First-principles data

| Formula | Space group | Functional | Result |
|---|---|---|---|
| Ni3Cu2Ga2 | C2/m, monoclinic | r2SCAN meta-GGA | resistivity times mean free path along worst axis 11.8 ×10⁻¹⁶ Ω m² |
| Y2Pd | Pnma, orthorhombic | r2SCAN meta-GGA | resistivity times mean free path along worst axis 34.6 ×10⁻¹⁶ Ω m² |
| MnHf3Se8 | R-3m, rhombohedral | r2SCAN+rVV10 | resistivity times mean free path along worst axis 214 ×10⁻¹⁶ Ω m²; spin polarisation of current 60 % |
| U2Co3Al | P6_3/mmc, hexagonal | r2SCAN meta-GGA | resistivity times mean free path along worst axis 32.0 ×10⁻¹⁶ Ω m² |
| La4SiAs2Se | P2/m | r2SCAN+rVV10 | resistivity times mean free path along worst axis 130 ×10⁻¹⁶ Ω m² |
| Sc4Mg3Al | R-3m, rhombohedral | r2SCAN meta-GGA | resistivity times mean free path along worst axis 18.9 ×10⁻¹⁶ Ω m² |
| Nb4SiC3 MAX phase | - | r2SCAN meta-GGA | resistivity times mean free path along worst axis 15.5 ×10⁻¹⁶ Ω m² |
| Sc2RuGe | P4/mmm, tetragonal | r2SCAN meta-GGA | resistivity times mean free path along worst axis 23.6 ×10⁻¹⁶ Ω m² |
| TaMoSe4 | P-6m2 | r2SCAN+rVV10 | resistivity times mean free path along worst axis 539 ×10⁻¹⁶ Ω m²; spin polarisation of current -7 % |
| Ti2CrRh | P4/mmm, tetragonal | r2SCAN meta-GGA | resistivity times mean free path along worst axis 13.8 ×10⁻¹⁶ Ω m²; spin polarisation of current -34 % |
| Nb2Pd8Ga | Immm, orthorhombic | r2SCAN meta-GGA | resistivity times mean free path along worst axis 72.4 ×10⁻¹⁶ Ω m² |
| MgPt7Sb2P2 | I4/mmm, tetragonal | r2SCAN meta-GGA | resistivity times mean free path along worst axis 25.4 ×10⁻¹⁶ Ω m² |
| ZrTi2C3 | P-3m1 | r2SCAN meta-GGA | resistivity times mean free path along worst axis 26.6 ×10⁻¹⁶ Ω m² |
| DyNiGa4 | Cmcm | r2SCAN meta-GGA | resistivity times mean free path along worst axis 25.6 ×10⁻¹⁶ Ω m² |
| SrCuZrS3 | Cmcm, orthorhombic | r2SCAN meta-GGA | resistivity times mean free path along worst axis 510 ×10⁻¹⁶ Ω m²; spin polarisation of current 4 % |
| Pd4AgAl | P4/mmm, tetragonal | r2SCAN meta-GGA | resistivity times mean free path along worst axis 12.8 ×10⁻¹⁶ Ω m² |
| CaIn6Bi | Cmmm, orthorhombic | r2SCAN meta-GGA | resistivity times mean free path along worst axis 14.1 ×10⁻¹⁶ Ω m² |
| Ti2Ir3Ga2 | R-3m, rhombohedral | r2SCAN meta-GGA | resistivity times mean free path along worst axis 25.6 ×10⁻¹⁶ Ω m² |
| Sr4BiAs2 | I-42d, tetragonal | r2SCAN+rVV10 | resistivity times mean free path along worst axis 40.2 ×10⁻¹⁶ Ω m² |
| Mg3Ga4Ge2 | P-62m, hexagonal | r2SCAN meta-GGA | resistivity times mean free path along worst axis 13.9 ×10⁻¹⁶ Ω m² |
| Sc2MnAlC | P4/mmm, tetragonal | r2SCAN meta-GGA | resistivity times mean free path along worst axis 35.8 ×10⁻¹⁶ Ω m² |
| CaZn3Ga2 | Immm | r2SCAN meta-GGA | resistivity times mean free path along worst axis 25.3 ×10⁻¹⁶ Ω m² |
| LaY2MgCo | P4/mmm, tetragonal | r2SCAN meta-GGA | resistivity times mean free path along worst axis 15.6 ×10⁻¹⁶ Ω m²; spin polarisation of current 8 % |
| Sc8As3P3S | R-3m, rhombohedral | r2SCAN meta-GGA | resistivity times mean free path along worst axis 39.3 ×10⁻¹⁶ Ω m² |
| La2Ir4AlSi3 | P-4m2, tetragonal | r2SCAN meta-GGA | resistivity times mean free path along worst axis 25.4 ×10⁻¹⁶ Ω m² |
| Ta3CoB7 | Cmcm, orthorhombic | r2SCAN meta-GGA | resistivity times mean free path along worst axis 16.4 ×10⁻¹⁶ Ω m² |
| Rh4Pd2Sn2B | I4/mmm, tetragonal | r2SCAN meta-GGA | resistivity times mean free path along worst axis 25.4 ×10⁻¹⁶ Ω m² |
| Sc2Pt2In | P4/mbm | r2SCAN meta-GGA | resistivity times mean free path along worst axis 21.4 ×10⁻¹⁶ Ω m² |
| Ag15InGa4 | P4/mmm, tetragonal | r2SCAN meta-GGA | resistivity times mean free path along worst axis 10.9 ×10⁻¹⁶ Ω m² |
| YNbB4 | Immm | r2SCAN meta-GGA | resistivity times mean free path along worst axis 22.8 ×10⁻¹⁶ Ω m² |
| ScHfRuCu | P4mm | r2SCAN meta-GGA | resistivity times mean free path along worst axis 12.4 ×10⁻¹⁶ Ω m² |
| Ca3Ag2Zn9 | Immm, orthorhombic | r2SCAN meta-GGA | resistivity times mean free path along worst axis 19.4 ×10⁻¹⁶ Ω m² |